Simulation summary

elementary step *MoO$_{2}$Cl$_{2}$ + *AlH$_{2}$ → *AlH$_{2}$Cl + *MoO$_{2}$Cl on the Mo(110) surface; r²SCAN+rVV10//rev-vdW-DF2 (remark: the same calculation in rev-vdW-DF2 missed its lab check; close to its periodic image, so may depend on the cell's size; only an estimate, as no saddle converged); energy barrier measured from the isolated adsorbed reactants: 0.59 eV
cyclo[C(O)CH$_{2}$CHCHCHCHCHCH]_ad + O_ad → cyclo[C(O)CHCHCHCHCHCHCH]_ad + OH_ad on the (111) surface of Cu; rev-vdW-DF2 (remark: this method missed its lab check); energy barrier measured from the isolated adsorbed reactants: 0.70 eV